Relaxed structures from a DFT study of P on N's site in Al7BN8 (Cm)

They can include metastable forms and reference structures, such as a clean host or a free molecule. Learned potentials proposed many of the starting structures, and made any amorphous part.

A periodic cell (Al42B6N47P, charge +1, atomic moments summing to 0.6 μB), relaxed in r2SCAN with forces of up to 0.26 eV/Å left:
96
Lattice="9.7657 0 0.0055 4.8829 -9.1373 0.0027 -0.0177 0 -10.5579" pbc="T T T"
N 8.037 -9.121 -10.517
Al 5.005 -6.068 -10.535
N 12.9 -6.039 -10.54
Al 9.942 -3.039 -10.549
Al 5.03 -0.011 -10.502
Al 7.538 -1.448 -9.942
N 5.669 -1.609 -9.771
Al 7.346 -7.63 -9.654
N 10.386 -7.542 -9.691
Al 12.257 -7.532 -9.673
N 10.388 -1.467 -9.671
N 5.469 -7.62 -9.641
Al 2.485 -4.567 -9.64
N 10.368 -4.581 -9.618
N 5.512 -4.536 -9.597
Al 7.394 -4.533 -9.633
Al 2.51 -1.453 -9.629
N 7.922 -1.324 -8.093
Al 9.745 -7.442 -7.974
Al 6.132 -1.942 -8.03
Al 4.926 -7.587 -7.87
Al 4.895 -4.655 -7.854
Al 9.796 -1.479 -7.912
N 7.836 -7.684 -7.822
N 12.767 -7.381 -7.806
N 3.011 -4.626 -7.791
Al 9.872 -4.524 -7.835
N 7.951 -4.516 -7.714
N 2.884 -1.261 -7.743
P 5.071 -0.307 -7.137
N 5.63 -9.105 -7.01
B 7.222 -9.115 -7.001
Al 12.307 -9.012 -7.029
N 5.495 -6.121 -6.965
N 10.569 -6.059 -7
B 12.197 -6.065 -6.986
Al 2.487 -2.967 -6.971
N 10.385 -2.98 -7.004
Al 7.324 -6.167 -6.934
N 5.851 -3.328 -6.888
B 7.294 -3.615 -6.679
N 12.71 -6.089 -5.403
N 7.871 -3.165 -5.358
N 7.733 -9.124 -5.273
Al 4.835 -6.099 -5.257
Al 9.77 -3.069 -5.272
N 7.98 -0.02 -5.291
N 7.981 -6.125 -5.221
Al 9.862 -6.11 -5.241
N 3.113 -3.029 -5.248
Al 4.975 -3.05 -5.209
Al 0.112 -0.002 -5.245
Al 4.73 -0.028 -5.006
Al 12.234 -7.653 -4.377
N 10.376 -4.558 -4.362
Al 2.484 -4.539 -4.369
Al 7.36 -1.513 -4.368
N 5.438 -7.583 -4.339
Al 7.31 -7.581 -4.296
N 10.358 -7.635 -4.316
Al 7.347 -4.678 -4.274
N 5.472 -4.613 -4.334
Al 2.433 -1.567 -4.322
N 10.322 -1.569 -4.35
N 5.496 -1.545 -4.279
N 12.786 -7.717 -2.553
Al 4.935 -7.618 -2.569
Al 4.939 -4.571 -2.567
Al 9.851 -4.567 -2.582
Al 9.825 -1.511 -2.568
Al 9.831 -7.583 -2.534
N 7.916 -7.473 -2.479
N 7.933 -4.718 -2.494
N 3.036 -4.43 -2.526
N 3.043 -1.656 -2.499
Al 4.968 -1.555 -2.515
N 7.921 -1.411 -2.537
B 12.226 -9.066 -1.756
N 5.567 -9.13 -1.743
N 10.589 -9.122 -1.725
N 5.704 -6.091 -1.722
B 7.34 -6.098 -1.696
N 10.435 -6.064 -1.715
Al 12.269 -6.067 -1.708
N 5.555 -3.085 -1.707
Al 7.392 -3.072 -1.719
B 2.465 -3.028 -1.731
N 10.611 -3.037 -1.745
Al 2.521 -0.001 -1.691
N 12.804 -9.019 -0.247
N 7.866 -6.079 -0.1
N 3.002 -3.022 -0.094
Al 4.929 -9.094 -0.038
Al 9.765 -6.056 -0.021
Al 4.9 -3.065 -0.004
N 8.094 -3.075 -0.011

A periodic cell (Al42B6N47P, charge +3, atomic moments summing to 0.6 μB), relaxed in r2SCAN with forces of up to 0.14 eV/Å left:
96
Lattice="9.7657 0 0.0055 4.8829 -9.1373 0.0027 -0.0177 0 -10.5579" pbc="T T T"
N 8.033 -9.115 -10.521
Al 9.905 -9.13 -10.533
Al 5.004 -6.056 -10.537
N 12.899 -6.037 -10.538
N 8.057 -3.047 -10.542
Al 9.931 -3.041 -10.544
Al 7.511 -1.42 -9.939
Al 7.336 -7.622 -9.671
Al 12.248 -7.526 -9.685
N 5.627 -1.581 -9.721
Al 2.495 -1.454 -9.682
N 5.47 -7.612 -9.647
N 10.372 -7.568 -9.646
Al 2.476 -4.569 -9.648
N 10.362 -4.587 -9.619
N 5.513 -4.517 -9.585
Al 7.4 -4.533 -9.631
N 10.385 -1.465 -9.645
N 7.87 -1.307 -8.065
Al 6.154 -2.038 -8.002
Al 4.95 -7.568 -7.891
Al 9.714 -7.502 -7.936
Al 9.786 -1.501 -7.905
N 7.805 -7.694 -7.799
N 12.761 -7.376 -7.814
Al 4.89 -4.673 -7.849
N 3.004 -4.638 -7.79
Al 9.886 -4.545 -7.837
N 7.973 -4.52 -7.709
N 3.006 -1.185 -7.718
P 4.6 -0.623 -7.368
N 5.599 -9.11 -7.007
B 7.169 -9.021 -6.962
Al 12.525 -8.982 -7.025
N 5.495 -6.131 -6.959
N 10.564 -6.109 -6.998
B 12.194 -6.062 -6.971
Al 2.494 -3.003 -6.964
N 10.407 -2.98 -7.01
Al 7.32 -6.145 -6.921
N 5.876 -3.389 -6.847
B 7.319 -3.65 -6.645
N 7.748 -9.108 -5.35
N 12.714 -6.09 -5.406
N 7.895 -3.166 -5.342
Al 9.788 -3.071 -5.263
N 3.123 -3.026 -5.256
N 7.951 -0.022 -5.283
Al 4.841 -6.101 -5.246
N 7.982 -6.114 -5.217
Al 9.858 -6.097 -5.239
Al 4.982 -3.08 -5.199
Al 0.104 -0.001 -5.221
Al 4.74 -0.026 -5.075
N 10.352 -7.659 -4.371
Al 12.231 -7.637 -4.369
N 10.386 -4.561 -4.357
Al 2.491 -4.539 -4.36
N 10.334 -1.559 -4.353
Al 7.369 -1.533 -4.362
N 5.448 -7.594 -4.338
Al 7.315 -7.56 -4.293
Al 7.353 -4.675 -4.251
N 5.476 -4.621 -4.313
Al 2.437 -1.573 -4.328
N 5.495 -1.523 -4.347
N 12.786 -7.716 -2.559
Al 4.938 -7.613 -2.56
Al 9.831 -7.586 -2.557
Al 4.939 -4.564 -2.551
Al 9.855 -4.571 -2.573
Al 9.828 -1.509 -2.564
N 7.922 -7.475 -2.49
N 7.937 -4.715 -2.474
N 3.034 -4.417 -2.519
N 3.048 -1.644 -2.518
Al 4.968 -1.546 -2.545
N 7.919 -1.403 -2.538
B 12.228 -9.067 -1.771
N 5.564 -9.13 -1.738
Al 7.4 -9.131 -1.7
N 10.59 -9.122 -1.744
N 5.71 -6.086 -1.717
B 7.342 -6.087 -1.693
N 10.436 -6.08 -1.715
Al 12.27 -6.066 -1.708
N 5.555 -3.06 -1.704
Al 7.394 -3.065 -1.709
B 2.457 -3.034 -1.746
N 10.608 -3.035 -1.74
N 12.797 -9.012 -0.245
N 7.87 -6.077 -0.094
N 2.997 -3.017 -0.089
Al 4.924 -9.088 -0.038
Al 9.766 -6.068 -0.016
Al 4.884 -3.063 -0.005

A periodic cell (Al42B6N47P, charge +6), relaxed in r2SCAN with forces of up to 0.18 eV/Å left:
96
Lattice="9.7657 0 0.0055 4.8829 -9.1373 0.0027 -0.0177 0 -10.5579" pbc="T T T"
Al 5 -6.079 -10.519
N 12.905 -6.102 -10.535
Al 9.884 -3.059 -10.517
N 8.023 -3.036 -10.537
Al 7.389 -7.66 -9.714
N 5.53 -7.627 -9.659
N 10.365 -7.597 -9.67
Al 12.249 -7.589 -9.682
Al 7.364 -1.55 -9.685
Al 2.507 -1.479 -9.715
N 5.48 -1.54 -9.676
N 10.414 -1.513 -9.654
Al 2.482 -4.649 -9.618
N 10.373 -4.613 -9.642
N 5.492 -4.524 -9.647
Al 7.367 -4.489 -9.614
Al 4.898 -7.516 -7.941
Al 9.905 -7.499 -7.927
Al 4.944 -4.59 -7.886
Al 9.83 -4.546 -7.878
Al 5.023 -1.641 -7.933
Al 9.78 -1.624 -7.937
N 8.027 -7.804 -7.787
N 12.704 -7.424 -7.833
N 3.035 -4.697 -7.805
N 7.921 -4.44 -7.8
N 7.815 -1.713 -7.835
N 3.146 -1.333 -7.788
B 7.805 -9.136 -7.05
N 0.125 -0.001 -7.094
Al 8.021 -0.001 -7.089
N 5.557 -6.095 -7.023
Al 7.387 -6.076 -7.006
N 10.577 -6.076 -7.005
B 12.199 -6.076 -7.029
Al 2.502 -3.062 -7.008
N 5.695 -3.064 -7.011
B 7.315 -3.065 -7.032
N 10.436 -3.041 -7.013
N 7.518 -9.135 -5.529
P 10.811 -9.121 -5.5
N 12.736 -6.086 -5.418
N 7.847 -3.051 -5.417
Al 0.652 -0.009 -5.386
N 12.464 -9.135 -5.303
Al 9.85 -6.122 -5.29
Al 4.851 -6 -5.344
N 7.984 -6.032 -5.277
N 3.111 -3.111 -5.281
Al 9.726 -3.121 -5.33
Al 4.973 -3.019 -5.296
N 10.333 -7.839 -4.54
N 5.489 -1.305 -4.542
N 5.313 -7.569 -4.38
Al 7.174 -7.35 -4.382
Al 2.454 -4.589 -4.371
Al 7.343 -4.554 -4.365
N 10.343 -4.598 -4.359
N 5.465 -4.538 -4.359
Al 2.307 -1.794 -4.381
N 10.231 -1.573 -4.375
Al 12.643 -7.58 -4.33
Al 7.629 -1.569 -4.328
Al 8.805 -9.132 -4.145
N 8.151 -7.816 -2.921
N 3.282 -1.317 -2.928
Al 9.967 -7.61 -2.56
Al 9.806 -4.61 -2.589
Al 4.921 -4.526 -2.591
Al 5.086 -1.522 -2.554
N 12.849 -7.75 -2.493
Al 4.997 -7.617 -2.517
N 7.887 -4.671 -2.478
N 3.002 -4.468 -2.483
Al 9.869 -1.523 -2.534
N 7.956 -1.393 -2.504
Al 2.562 -0.002 -1.805
N 10.68 -9.133 -1.75
N 10.441 -6.1 -1.738
Al 12.28 -6.136 -1.675
N 5.746 -6.03 -1.73
N 10.628 -3.106 -1.728
N 5.559 -3.037 -1.741
Al 7.398 -3.005 -1.676
N 0.726 -0.006 -1.737
B 7.392 0.001 -1.687
B 7.219 -5.692 -1.52
B 2.332 -3.448 -1.524
N 7.856 -6.034 -0.158
N 2.972 -3.104 -0.162
N 3.17 -0.001 -0.068
N 7.907 -0.002 -0.125
Al 9.912 -9.135 -0.013
Al 9.765 -6.072 -0.026
Al 4.881 -3.066 -0.029
Al 0.05 -0.004 -0.003

A periodic cell (Al42B6N47P, charge +5, atomic moments summing to 0.5 μB), relaxed in r2SCAN with forces of up to 0.11 eV/Å left:
96
Lattice="9.7657 0 0.0055 4.8829 -9.1373 0.0027 -0.0177 0 -10.5579" pbc="T T T"
Al 5.006 -6.084 -10.517
N 12.911 -6.098 -10.54
Al 9.888 -3.054 -10.515
N 8.028 -3.041 -10.543
Al 7.398 -7.66 -9.7
N 5.534 -7.629 -9.655
N 10.362 -7.572 -9.716
Al 12.239 -7.583 -9.693
N 5.479 -1.565 -9.721
Al 7.355 -1.555 -9.696
Al 2.515 -1.479 -9.703
N 10.417 -1.509 -9.653
Al 2.483 -4.649 -9.617
N 10.377 -4.605 -9.639
N 5.495 -4.533 -9.643
Al 7.367 -4.49 -9.613
Al 9.959 -7.669 -7.932
Al 4.896 -7.513 -7.934
Al 4.949 -4.557 -7.877
Al 9.833 -4.582 -7.873
N 7.831 -1.725 -7.851
Al 9.779 -1.626 -7.932
Al 5.076 -1.471 -7.937
N 8.01 -7.805 -7.793
N 12.717 -7.413 -7.849
N 3.034 -4.693 -7.807
N 7.918 -4.446 -7.802
N 3.125 -1.335 -7.796
N 0.101 -0.001 -7.082
B 2.927 -0.002 -7.067
Al 7.981 -0.001 -7.098
N 5.556 -6.081 -7.019
Al 7.395 -6.091 -7.016
N 10.572 -6.139 -7.025
B 12.19 -6.093 -7.044
N 10.436 -3.057 -7.016
Al 2.511 -3.05 -7.02
N 5.69 -3.001 -7.029
B 7.306 -3.047 -7.047
N 2.654 -0.002 -5.524
P 10.755 -9.131 -5.441
N 12.728 -6.092 -5.413
N 7.844 -3.046 -5.414
Al 0.65 0 -5.381
N 12.424 -9.136 -5.311
Al 9.869 -6.125 -5.298
Al 4.84 -6.029 -5.337
N 8.005 -6.036 -5.284
N 3.123 -3.103 -5.289
Al 9.722 -3.107 -5.333
Al 4.986 -3.012 -5.302
N 10.416 -7.782 -4.433
N 5.364 -7.567 -4.381
Al 7.199 -7.354 -4.389
Al 2.461 -4.578 -4.383
Al 7.343 -4.56 -4.38
N 10.348 -4.588 -4.37
N 5.464 -4.548 -4.373
Al 2.318 -1.783 -4.395
N 10.25 -1.57 -4.379
N 5.532 -1.351 -4.441
Al 12.459 -7.567 -4.315
Al 7.568 -1.569 -4.319
Al 3.928 -0.001 -4.12
N 8.155 -7.818 -2.912
N 3.272 -1.322 -2.916
Al 9.809 -4.603 -2.6
Al 4.925 -4.534 -2.603
N 12.847 -7.746 -2.499
Al 4.987 -7.62 -2.546
Al 9.961 -7.599 -2.527
N 7.887 -4.674 -2.488
N 3.003 -4.466 -2.491
Al 5.078 -1.537 -2.529
Al 9.87 -1.518 -2.545
N 7.963 -1.394 -2.503
Al 2.555 -0.002 -1.798
N 10.679 -9.136 -1.746
N 10.443 -6.079 -1.735
Al 12.282 -6.131 -1.677
N 5.745 -6.035 -1.734
N 5.56 -3.058 -1.738
N 10.628 -3.101 -1.731
Al 7.399 -3.008 -1.68
N 0.721 -0.001 -1.741
B 7.393 0.001 -1.687
B 7.217 -5.694 -1.524
B 2.332 -3.445 -1.528
N 7.853 -6.032 -0.163
N 2.971 -3.108 -0.167
N 3.168 0 -0.067
N 7.911 -0.001 -0.126
Al 9.764 -6.058 -0.023
Al 4.88 -3.08 -0.027
Al 0.052 -0.001 -0.003
Al 5.034 0.001 -0.012

A periodic cell (Al42B6N47P), relaxed in r2SCAN with forces of up to 0.27 eV/Å left:
96
Lattice="9.7657 0 0.0055 4.8829 -9.1373 0.0027 -0.0177 0 -10.5579" pbc="T T T"
N 12.894 -6.079 -10.54
N 8.012 -3.058 -10.543
Al -0.005 0 -10.533
N 3.109 -0.001 -10.523
Al 4.983 0 -10.541
N 5.487 -7.586 -9.682
N 10.37 -7.592 -9.659
Al 12.229 -7.575 -9.683
Al 7.344 -1.563 -9.685
N 10.37 -1.55 -9.679
N 5.486 -1.545 -9.663
Al 7.375 -7.639 -9.63
Al 2.482 -4.6 -9.646
N 10.366 -4.615 -9.631
N 5.484 -4.523 -9.634
Al 7.365 -4.539 -9.644
Al 2.493 -1.5 -9.632
Al 4.805 -7.382 -7.972
Al 9.688 -1.757 -7.968
Al 9.914 -7.624 -7.86
Al 9.828 -4.614 -7.853
Al 4.944 -4.523 -7.856
Al 5.032 -1.513 -7.864
N 8.022 -7.724 -7.805
N 12.716 -7.435 -7.827
N 3.031 -4.682 -7.807
N 7.915 -4.458 -7.804
N 7.833 -1.705 -7.83
N 3.142 -1.416 -7.807
P 5.665 -9.135 -7.025
Al 7.382 -6.109 -6.988
N 10.588 -6.093 -6.992
B 12.191 -6.073 -6.994
N 5.538 -6.02 -7.003
B 7.307 -3.067 -6.996
N 10.421 -3.117 -7
Al 2.5 -3.031 -6.99
N 5.704 -3.043 -6.995
B 2.713 -0.001 -7.005
N 5.595 0.001 -6.99
Al 7.445 -0.001 -6.975
N 12.75 -6.091 -5.397
N 7.867 -3.047 -5.4
N 3.084 -0.001 -5.381
Al 4.886 -6.1 -5.279
N 8 -6.1 -5.255
N 3.118 -3.039 -5.258
Al 4.992 -3.048 -5.252
Al 9.768 -3.039 -5.275
Al 4.957 0 -5.26
Al 9.874 -6.09 -5.25
N 7.932 -0.001 -5.189
Al -0.004 0 -5.012
Al 7.387 -7.598 -4.361
N 5.492 -4.591 -4.363
Al 7.372 -4.605 -4.372
Al 2.488 -4.534 -4.375
N 10.375 -4.547 -4.36
Al 2.503 -1.542 -4.364
N 5.497 -7.563 -4.284
N 10.376 -7.617 -4.336
Al 12.236 -7.616 -4.335
N 10.379 -1.573 -4.282
N 5.493 -1.52 -4.338
Al 7.353 -1.522 -4.338
Al 9.833 -7.603 -2.568
Al 9.839 -4.589 -2.59
Al 4.958 -4.548 -2.593
Al 4.949 -1.534 -2.57
N 12.807 -7.736 -2.499
Al 4.96 -7.604 -2.523
N 7.921 -7.492 -2.507
N 7.926 -4.698 -2.527
N 3.044 -4.442 -2.53
N 3.038 -1.648 -2.511
Al 9.844 -1.533 -2.52
N 7.925 -1.404 -2.501
N 10.59 -9.136 -1.732
N 5.717 -6.061 -1.739
B 7.341 -6.087 -1.718
N 10.427 -6.091 -1.714
Al 12.265 -6.08 -1.702
B 2.459 -3.053 -1.722
Al 7.381 -3.059 -1.705
N 10.6 -3.075 -1.736
N 5.544 -3.046 -1.715
N 0.658 0.001 -1.697
Al 2.497 -0.001 -1.693
B 7.34 -0.001 -1.712
N 7.87 -6.088 -0.119
N 2.986 -3.052 -0.123
N 7.876 -0.001 -0.113
Al 9.761 -6.098 -0.004
Al 5.023 -6.05 -0.009
Al 9.907 -3.088 -0.006
Al 4.876 -3.04 -0.006

A periodic cell (Al42B6N47P, charge +2), relaxed in r2SCAN with forces of up to 0.18 eV/Å left:
96
Lattice="9.7657 0 0.0055 4.8829 -9.1373 0.0027 -0.0177 0 -10.5579" pbc="T T T"
N 7.983 -9.136 -10.5
N 12.895 -6.048 -10.54
N 7.999 -3.059 -10.544
Al 4.83 -3.038 -10.544
Al 4.968 -0.004 -10.525
Al 7.365 -1.468 -9.885
N 5.502 -7.6 -9.71
Al 12.241 -7.55 -9.701
N 5.48 -1.554 -9.652
N 10.277 -1.551 -9.721
Al 2.375 -1.455 -9.662
Al 7.385 -7.628 -9.635
N 10.377 -7.599 -9.643
Al 2.461 -4.576 -9.646
N 10.338 -4.616 -9.619
N 5.472 -4.525 -9.615
Al 7.343 -4.53 -9.635
Al 9.48 -1.835 -8.061
N 7.738 -1.343 -8.056
Al 4.88 -7.441 -8.009
Al 9.939 -7.635 -7.859
Al 4.896 -4.57 -7.859
Al 5.85 -1.585 -7.859
N 8.046 -7.695 -7.755
N 12.78 -7.359 -7.823
Al 9.835 -4.659 -7.843
N 3.003 -4.592 -7.801
N 7.898 -4.492 -7.733
N 2.478 -1.093 -7.647
P 0.905 -0.216 -7.151
Al 12.349 -8.977 -6.982
N 5.538 -6.08 -7.005
N 10.61 -6.113 -6.982
B 12.21 -6.049 -6.971
N 10.3 -3.119 -7.017
Al 2.37 -2.995 -6.956
N 5.589 -0.012 -6.966
B 7.778 -8.954 -6.875
Al 7.375 -6.148 -6.935
N 5.776 -3.179 -6.926
B 7.247 -3.508 -6.732
N 12.76 -6.08 -5.405
N 7.855 -3.133 -5.377
N 7.993 -9.088 -5.342
Al 4.885 -6.111 -5.275
Al 9.761 -3.084 -5.26
N 3.107 -3.015 -5.28
N 8.012 -6.103 -5.223
Al 9.895 -6.107 -5.235
Al 4.968 -3.059 -5.22
Al 4.988 -0.007 -5.23
N 8.012 -0.004 -5.241
Al 0.082 -0.054 -5.05
N 10.389 -4.565 -4.356
Al 2.497 -4.53 -4.369
Al 7.37 -1.524 -4.358
N 5.519 -7.597 -4.333
Al 7.404 -7.578 -4.309
N 10.409 -7.631 -4.33
Al 12.27 -7.618 -4.346
Al 7.357 -4.66 -4.286
N 5.481 -4.608 -4.346
N 10.393 -1.614 -4.297
Al 2.514 -1.542 -4.34
N 5.508 -1.532 -4.34
Al 4.968 -7.61 -2.553
Al 9.849 -7.603 -2.558
Al 9.851 -4.598 -2.584
Al 4.946 -4.549 -2.571
Al 4.966 -1.534 -2.557
N 12.816 -7.716 -2.534
N 7.934 -7.485 -2.484
N 7.933 -4.716 -2.492
N 3.04 -4.419 -2.525
N 3.048 -1.643 -2.507
Al 9.841 -1.542 -2.534
N 7.928 -1.42 -2.535
Al 7.389 -9.134 -1.687
N 10.587 -9.132 -1.727
B 12.226 -9.083 -1.744
N 5.721 -6.072 -1.745
B 7.345 -6.091 -1.7
N 10.434 -6.093 -1.704
Al 12.269 -6.068 -1.706
Al 7.374 -3.071 -1.715
N 10.602 -3.076 -1.75
B 2.448 -3.042 -1.735
N 5.536 -3.049 -1.696
N 0.672 -0.004 -1.735
N 12.76 -9.062 -0.222
N 7.869 -6.081 -0.088
N 2.956 -3.017 -0.084
Al 4.881 -9.121 -0.031
Al 9.761 -6.103 -0.001
Al 5.022 -6.046 -0.015
Al 9.892 -3.109 -0.037

A periodic cell (Al42B6N47P, charge +4), relaxed in r2SCAN with forces of up to 0.14 eV/Å left:
96
Lattice="9.7657 0 0.0055 4.8829 -9.1373 0.0027 -0.0177 0 -10.5579" pbc="T T T"
Al 5.133 -6.184 -10.548
Al 4.858 -3.14 -10.516
N 8.013 -3.115 -10.543
N 3.152 -0.077 -10.538
Al 5.015 -0.073 -10.528
N 12.995 -6.155 -10.361
Al 7.476 -4.704 -9.823
Al 12.266 -7.75 -9.73
N 10.304 -4.668 -9.66
Al 2.509 -1.561 -9.673
Al 7.329 -1.645 -9.669
N 10.413 -1.635 -9.724
Al 7.461 -7.754 -9.613
N 10.411 -7.65 -9.602
Al 12.145 -4.621 -9.646
N 5.475 -1.627 -9.61
N 5.515 -4.65 -9.549
N 5.556 -7.792 -9.442
Al 4.12 -6.052 -8.142
N 13.102 -7.8 -7.991
N 7.875 -4.858 -8.005
Al 9.694 -1.668 -8.047
P 4.959 -8.472 -7.905
Al 9.725 -4.592 -7.891
Al 4.992 -1.482 -7.855
N 7.998 -7.898 -7.759
Al 9.907 -7.597 -7.83
Al 6.054 -4.371 -7.79
N 3.063 -1.387 -7.763
N 2.836 -4.772 -7.741
N 7.842 -1.689 -7.74
N 10.452 -9.101 -6.966
Al 12.271 -9.128 -6.963
Al 7.345 -6.334 -6.961
N 5.517 -5.906 -6.98
Al 2.473 -3.029 -6.966
N 10.373 -3.036 -7.044
B 2.983 -0.058 -6.981
N 10.521 -6.048 -6.922
N 5.786 -2.85 -6.852
B 11.939 -5.691 -6.684
B 7.248 -2.57 -6.673
N 3.021 -0.006 -5.454
N 12.673 -6.009 -5.382
N 7.87 -2.947 -5.356
N 7.964 -6.089 -5.258
Al 4.857 -6.013 -5.28
Al 9.772 -2.992 -5.29
Al 9.83 -9.12 -5.215
N 12.867 -9.084 -5.238
Al 4.944 -9.03 -5.215
Al 9.808 -6.075 -5.171
N 3.097 -3.045 -5.247
Al 4.956 -3.026 -5.166
Al 7.375 -7.577 -4.354
N 5.489 -7.526 -4.374
Al 7.353 -4.589 -4.354
N 10.341 -4.502 -4.356
Al 2.508 -1.54 -4.365
N 10.396 -1.46 -4.426
N 10.372 -7.611 -4.323
Al 12.232 -7.591 -4.318
N 5.483 -4.564 -4.319
Al 2.455 -4.482 -4.272
N 5.491 -1.48 -4.301
Al 7.365 -1.43 -4.275
Al 4.957 -7.651 -2.58
Al 9.837 -4.618 -2.572
Al 9.87 -1.521 -2.6
N 12.821 -7.752 -2.488
Al 9.865 -7.644 -2.544
N 7.94 -7.544 -2.545
N 7.928 -4.747 -2.522
Al 4.973 -4.583 -2.542
N 3.054 -4.474 -2.466
N 3.037 -1.693 -2.518
Al 4.95 -1.571 -2.526
N 7.95 -1.419 -2.501
B 7.373 -6.189 -1.765
N 10.607 -3.076 -1.784
N 5.729 -6.149 -1.731
N 10.471 -6.123 -1.694
B 2.458 -3.086 -1.731
N 5.551 -3.085 -1.664
Al 7.388 -3.084 -1.716
B 7.356 -0.072 -1.711
N 0.682 -0.011 -1.717
Al 2.52 -0.041 -1.707
N 5.731 -0.04 -1.709
Al 12.313 -6.12 -1.641
N 7.872 -6.253 -0.198
N 2.991 -3.128 -0.084
Al 9.905 -3.135 -0.058
N 7.894 -0.112 -0.145
Al 9.782 -6.185 -0.013
Al 9.786 -0.123 -0.014

A periodic cell (Al42B6N47P, charge -2), relaxed in r2SCAN with forces of up to 0.26 eV/Å left:
96
Lattice="9.7657 0 0.0055 4.8829 -9.1373 0.0027 -0.0177 0 -10.5579" pbc="T T T"
Al 4.869 -9.13 -10.537
N 7.972 -9.129 -10.503
N 7.993 -3.069 -10.526
Al 4.964 -0.016 -10.537
Al 12.232 -7.578 -9.755
N 5.488 -7.578 -9.678
N 10.368 -7.6 -9.68
Al 2.489 -4.592 -9.717
N 10.369 -4.607 -9.651
Al 7.332 -1.579 -9.656
N 10.356 -1.541 -9.665
Al 7.375 -7.626 -9.623
Al 7.368 -4.555 -9.638
N 5.49 -4.531 -9.632
N 5.474 -1.557 -9.645
Al 2.48 -1.486 -9.602
Al 4.794 -7.372 -7.971
Al 9.685 -1.75 -7.953
Al 9.912 -7.625 -7.88
N 12.707 -7.448 -7.906
N 3.033 -4.657 -7.889
Al 9.828 -4.612 -7.873
Al 4.94 -4.53 -7.855
N 8.02 -7.727 -7.798
N 7.916 -4.463 -7.802
N 7.83 -1.707 -7.803
Al 5.024 -1.513 -7.848
N 3.134 -1.412 -7.778
B 12.192 -6.082 -7.071
P 5.659 -9.127 -7.016
N 10.479 -9.131 -6.991
Al 12.331 -9.105 -6.959
Al 7.377 -6.108 -6.971
N 10.568 -6.094 -7.039
N 5.532 -6.021 -6.983
Al 2.506 -3.065 -6.977
B 7.31 -3.054 -6.976
N 10.422 -3.12 -7.003
N 5.703 -3.042 -6.989
B 2.714 -0.007 -6.98
N 12.726 -6.094 -5.617
N 7.881 -3.037 -5.396
N 3.104 -0.01 -5.378
N 8.021 -6.101 -5.252
Al 9.912 -6.091 -5.259
Al 9.792 -3.053 -5.263
Al 9.871 -9.123 -5.244
N 12.806 -9.09 -5.163
Al 4.825 -6.096 -5.225
N 3.114 -3.085 -5.236
Al 4.986 -3.053 -5.242
Al 14.636 -9.134 -4.992
N 5.519 -4.574 -4.367
Al 7.385 -4.606 -4.361
N 10.4 -4.554 -4.36
Al 2.509 -1.564 -4.352
N 5.527 -7.583 -4.292
Al 7.405 -7.601 -4.349
N 10.404 -7.609 -4.335
Al 2.56 -4.678 -4.292
N 10.378 -1.574 -4.28
N 5.494 -1.521 -4.335
Al 7.358 -1.499 -4.325
Al 12.31 -7.471 -4.246
Al 9.88 -7.613 -2.564
Al 4.861 -7.542 -2.554
Al 4.86 -4.616 -2.617
Al 9.883 -4.579 -2.586
Al 4.931 -1.56 -2.564
N 7.953 -7.479 -2.499
N 7.953 -4.714 -2.519
N 3.026 -1.568 -2.505
N 7.916 -1.483 -2.495
Al 9.824 -1.512 -2.515
N 12.749 -7.959 -2.392
N 2.987 -4.219 -2.426
Al 12.351 -6.078 -1.911
N 5.52 -9.098 -1.705
Al 7.359 -9.091 -1.688
N 5.761 -6.066 -1.727
B 7.364 -6.089 -1.73
N 10.469 -6.09 -1.73
N 5.524 -3.088 -1.725
Al 7.364 -3.105 -1.702
B 2.45 -2.974 -1.697
N 10.571 -3.026 -1.716
N 5.677 -0.051 -1.712
B 7.332 -0.077 -1.682
N 7.897 -6.089 -0.106
N 12.914 -6.078 -0.067
N 2.98 -2.994 -0.085
N 7.871 -0.055 -0.073
Al 5.019 -6.05 -0.028
Al 9.791 -6.097 -0.032
Al 9.887 -3.074 -0.003
Al 4.868 -3.049 -0.013
